First-principles data

DFT-HSE06 gives a hydrogen interstitial defect paired with a niobium atom occupying a zirconium lattice site in monoclinic ZrO₂ [P2₁/c] (charge -1, spin 1/2, about C1 symmetry, nucleus: Nb with 1 H at 1.77 Å and 7 O at 2.08 to 2.34 Å, part of the defect and with the most spin) (remark: not checked against measurements) a ⁹³Nb quadrupole coupling constant e²Qq/h of -48.4 MHz and a η of 0.79.